{"formula": "layered hexagonal (held flat) Al0.75Sc0.25N with C on 2.08% of the anion sites and O on 2.08% of the anion sites", "case": "fully relaxed, single Al36Sc12CN46O SQS", "xc": "r2SCAN+rVV10", "ECN of Al": 4.5, "average bond distance of Al to its bonded neighbors [Å]": 1.963, "ECN of Sc": 4.9, "average bond distance of Sc to its bonded neighbors [Å]": 2.107, "ECN of N": 4.5, "average bond distance of N to its bonded neighbors [Å]": 1.992}
{"formula": "layered hexagonal (held flat) AlN with Ca on 16.7% of the cation sites and Si on 16.7% of the cation sites", "case": "clamped to the wurtzite phase's (0001) plane at +1% biaxial strain, one quasi-random Al32Ca8Si8N48 cell", "xc": "r2SCAN+rVV10", "ECN of Al": 3.6, "average bond distance of Al to its bonded neighbors [Å]": 1.858, "ECN of Ca": 4.5, "average bond distance of Ca to its bonded neighbors [Å]": 2.194, "ECN of Si": 3.5, "average bond distance of Si to its bonded neighbors [Å]": 1.735}
{"formula": "B3-type AlN with cation-site occupancies of 16.7% Ga and 16.7% Lu", "case": "fully relaxed, single Al32Ga8Lu8N48 SQS", "xc": "r2SCAN+rVV10", "ECN of Al": 4.0, "average bond distance of Al to its bonded neighbors [Å]": 1.904, "ECN of Lu": 4.0, "average bond distance of Lu to its bonded neighbors [Å]": 2.146, "ECN of Ga": 4.0, "average bond distance of Ga to its bonded neighbors [Å]": 1.964}
{"formula": "co-substituted layered hexagonal Al0.75Sc0.25N (no buckling allowed) with Be at a cation fraction of 8.33% and O at an anion fraction of 8.33%", "case": "fully relaxed, single Al32Sc12Be4N44O4 SQS", "xc": "r2SCAN+rVV10", "ECN of Al": 4.4, "average bond distance of Al to its bonded neighbors [Å]": 1.945, "ECN of Be": 3.0, "average bond distance of Be to its bonded neighbors [Å]": 1.752, "ECN of Sc": 4.8, "average bond distance of Sc to its bonded neighbors [Å]": 2.102}
{"formula": "layered hexagonal (held flat) Al0.75Sc0.25N with Ca on 2.08% of the cation sites and O on 2.08% of the anion sites", "case": "stress-free, one quasi-random Al35Sc12CaN47O cell", "xc": "r2SCAN+rVV10", "ECN of Al": 4.6, "average bond distance of Al to its bonded neighbors [Å]": 1.970, "ECN of Sc": 4.8, "average bond distance of Sc to its bonded neighbors [Å]": 2.101, "ECN of Ca": 4.9, "average bond distance of Ca to its bonded neighbors [Å]": 2.209}
{"formula": "strontium and zirconium co-doped AlN, rocksalt phase, at 4.17% and 4.17% of the cation sites, respectively", "case": "fully relaxed, single Al44Sr2Zr2N48 SQS", "xc": "r2SCAN+rVV10", "ECN of Al": 5.8, "average bond distance of Al to its bonded neighbors [Å]": 2.037, "ECN of Zr": 6.0, "average bond distance of Zr to its bonded neighbors [Å]": 2.159, "ECN of Sr": 6.0, "average bond distance of Sr to its bonded neighbors [Å]": 2.312}
{"formula": "monoclinic (P21/c) ZrO2 with Al on 12.5% of the cation sites and compensating vacancies on 3.12% of the O sites", "case": "clamped to the polar phase's (001) plane at -2% biaxial strain, in its own lowest orientation, one quasi-random Zr28Al4O62 cell", "xc": "r2SCAN+rVV10", "ECN of Al": 5.5, "average bond distance of Al to its bonded neighbors [Å]": 1.913, "ECN of Zr": 6.4, "average bond distance of Zr to its bonded neighbors [Å]": 2.116, "ECN of O": 3.2, "average bond distance of O to its bonded neighbors [Å]": 2.083}
{"formula": "magnesium and molybdenum co-doped AlN, rocksalt phase, at 37.5% and 12.5% of the cation sites, respectively", "case": "fully relaxed, single Al24Mg18Mo6N48 SQS", "xc": "r2SCAN+rVV10", "ECN of Al": 5.5, "average bond distance of Al to its bonded neighbors [Å]": 2.039, "ECN of Mg": 5.8, "average bond distance of Mg to its bonded neighbors [Å]": 2.148, "ECN of Mo": 4.8, "average bond distance of Mo to its bonded neighbors [Å]": 1.970}